r²SCAN+rVV10//rev-vdW-DF2 run on the reaction cyclo[C(CH3)(SiH2)CHCHCHCH]* → (MeCp)* + SiH2* on Sc/Si-terminated ScSi(010) (axes c < a < b) (remark: the same calculation in rev-vdW-DF2 missed its lab check; the program warned about an electronic state) finished: barrier height from the adsorbed reactant to the transition state = 0.43 eV
r²SCAN-D4//ωB97X-D3(BJ) run on reaction WOCl4(C2H4)(g) + e⁻ → WOCl3(C2H4)⁺(g) + Cl⁻(g) + e⁻ (remark: not checked against measurements) finished: thermochemical onset at 0 K = 7.05 eV
HSE run on As dangling bond (backed by one As, one Ga and one In) with S in place of the As near the interface of Al2O3 on As-terminated In0.5Ga0.5As(001), 0.9 Å below the upper Al2O3/As-terminated In0.5Ga0.5As(001) interface (interface 1), in the In0.5Ga0.5As (remark: one site in one model; a metastable level; includes a wider rearrangement of the stack; this method missed its lab check) finished: -1/-2 CTL relative to the In0.5Ga0.5As VBM = 0.00 eV
DD-r²SCAN run on wurtzite gallium(III) nitride, W_i, total magnetic moment 1 μB for q = +5 and 0 μB for q = +4 (remark: an unsure charge correction; such values missed their lab check) finished: vertical transition energy for radiative electron capture, initial charge state +5 = 2.42 eV, optical ionization energy (vertical) for hole detrapping from charge +5 = 1.27 eV
rev-vdW-DF2//r²SCAN+rVV10 run on ZnF2 bulk phase (P42/mnm), etch reaction ZnF2(s) + 2 C2H6(g) → Zn(C2H5)2(g) + 2 HF(g) (remark: only r2SCAN+rVV10 has a lab check's verdict) finished: overall reaction energy per removed atom = 4.07 eV
r²SCAN run on single Na impurity in porous organosilicate glass (SiCOH) with methyl groups numbering two-thirds of the Si atoms, charge state q = 0, arithmetic mean over cells (remark: not checked against measurements; the glass is a bond-switching model) finished: ΔE‡ for 10 Å migration from the lowest-energy site = 0.24 eV
rev-vdW-DF2 run on reaction Ru(CH2CHCHCH2)(PhEt)* → Ru(CH2CHCCH2)(PhEt)* + H* on Ru(10-15), PhEt: ethylbenzene finished: dTS(C-H), breaking bond = 1.62 Å, absolute value of the transition-state imaginary frequency, frozen slab = 858 cm⁻¹, q_ads(TS), net Bader charge = -0.66 e, change in forward activation energy on including zero-point energy = -0.16 eV
HSE run on an O vacancy with added 2 H near the interface of amorphous HfO2 on amorphous In3GaZn2O8, 6.4 Å into the amorphous In3GaZn2O8 from interface 1 (remark: one site in one model) finished: total spin magnetic moment (q = +2) = 0.00 Bohr magnetons